At the rev-vdW-DF2 level, the reaction CH3NH2* → CH2NH2* + H* on Mo(321) shows a d_TS(C-H), breaking bond of 1.50 angstrom, a TS imaginary mode frequency with a frozen slab (absolute value) of 1061 1/cm, a net Bader charge of the adsorbate at the transition state of -0.28 e and a ZPE correction to the forward barrier of -0.18 eV.
At the rev-vdW-DF2 level, the reaction Ru(Me-amd)* → Ru(CH3NC(CH3)NCH2)* + H* on Ru(10-11) (Me-amd: N,N'-dimethylacetamidinate) shows a d_TS(C-H), breaking bond of 1.45 angstrom, a TS imaginary mode frequency with a frozen slab (absolute value) of 886 1/cm, a net Bader charge of the adsorbate at the transition state of -0.31 e and a ZPE correction to the forward barrier of -0.14 eV.
According to rev-vdW-DF2, EtCp* → cyclo[C(CHCH₃)CHCHCHCH]* + H* on Rh(211) has a d_TS(C-H), breaking bond of 1.42 angstrom, a TS imaginary mode frequency with a frozen slab (absolute value) of 512 1/cm, a net Bader charge of the adsorbate at the transition state of -0.13 e and a ZPE correction to the forward barrier of -0.12 eV.
At the rev-vdW-DF2 level, the dissociation of adsorbed CH₃CH₂C into adsorbed CH₃CHC and H on Ir(111) shows a d_TS(C-H), breaking bond of 1.56 angstrom, a TS imaginary mode frequency with a frozen slab (absolute value) of 682 1/cm, a net Bader charge of the adsorbate at the transition state of -0.19 e and a ZPE correction to the forward barrier of -0.14 eV.